[r2SCAN+D3] caesium bismuth bromide perovskite: formation energy = -1.43 eV/atom
[AM05] rock-salt TmAs (space group Fm-3m): formation energy = -1.51 eV/atom; vs measured: formation enthalpy = -72.8 kcal/mol (NaCl structure)